[r2SCAN meta-GGA] orthorhombic Ba₂CuAu (Pmc2₁): ⟨V_Bader⟩(Ba) = 32.5 Å³, ⟨V_Bader⟩(Cu) = 29.4 Å³, ⟨V_Bader⟩(Au) = 37.1 Å³
[r²SCAN+rVV10] monoclinic Cs₂SiS₃ (C2/m): ⟨V_Bader⟩(Cs) = 38.7 Å³, ⟨V_Bader⟩(Si) = 6.0 Å³, ⟨V_Bader⟩(S) = 36.8 Å³
[r2SCAN meta-GGA] tetragonal ZrRh₂Pt (P4/mmm): ⟨V_Bader⟩(Zr) = 11.6 Å³, ⟨V_Bader⟩(Rh) = 15.9 Å³, ⟨V_Bader⟩(Pt) = 18.4 Å³
[r²SCAN+rVV10] monoclinic C₁₈H₃₀O₂₄Zn₃ (C2): ⟨V_Bader⟩(Zn) = 8.9 Å³, ⟨V_Bader⟩(H) = 2.5 Å³, ⟨V_Bader⟩(C) = 7.9 Å³, ⟨V_Bader⟩(O) = 16.5 Å³
[r2SCAN meta-GGA] cubic Co₂AuTe₄ (Fd3̄m): ⟨V_Bader⟩(Co) = 12.4 Å³, ⟨V_Bader⟩(Au) = 27.7 Å³, ⟨V_Bader⟩(Te) = 27.5 Å³
[r2SCAN meta-GGA] orthorhombic Li₂AgBrCl₂ (Cmc2₁): ⟨V_Bader⟩(Li) = 3.7 Å³, ⟨V_Bader⟩(Ag) = 23.8 Å³, ⟨V_Bader⟩(Br) = 38.7 Å³, ⟨V_Bader⟩(Cl) = 35.2 Å³
[r²SCAN+U] monoclinic Ce₅Ta₂O₁₂ (C2/m): ⟨V_Bader⟩(Ce) = 18.3 Å³, ⟨V_Bader⟩(Ta) = 9.7 Å³, ⟨V_Bader⟩(O) = 14.9 Å³
[r2SCAN meta-GGA] cubic PtGeS (P2₁3): ⟨V_Bader⟩(Pt) = 19.3 Å³, ⟨V_Bader⟩(Ge) = 14.0 Å³, ⟨V_Bader⟩(S) = 18.0 Å³